* BiSb3Te6, free-standing 2D crystal: PBEsol ionisation energy 5.1 eV
* VGe2Sb (space group P3m1), at 2 GPa: r2SCAN+D3(BJ) DOS near E_F (about ±0.4 eV) 0.580 states/eV per atom
* Pt2Se3Te (space group P-3m1, No. 164), (0001) in-plane biaxial strain of -1%: r2SCAN+D3(BJ) lattice parameter along the a axis 3.785 Å, unit cell dimension c 20.91 Å, ρ_calc 9.665 g cm⁻³, average nearest-neighbour interatomic distance 2.557 Å, shortest Pt–neighbor distance in the first coordination shell 2.526 Å, maximum distance from Pt to its first-shell neighbors 2.645 Å
* Ag9InBi2 (space group P-6m2, No. 187): PBE E_form 0.1 eV atom⁻¹
* Na2SnMoO6 (space group R-3, No. 148): PET-OMat-S+D3(BJ) (machine-learned potential) atomic volume 12 Å³/atom
* CoFe2 (space group Fmmm, No. 69), (001) in-plane biaxial strain of -2%: r2SCAN magnetic moment per atom 2.4 μB/atom
* InB3N4 (space group Imm2, No. 44): PBE+D3(BJ) (remark: without LO-TO splitting) highest optical phonon frequency at Γ 1637 1/cm
* titanium monosilicide (TiSi) (space group Cmmm, No. 65): RPBE calculated bandgap energy 0.0 eV [experimental value: TiSi (Pnma): band gap = 0 eV (metallic, no gap)]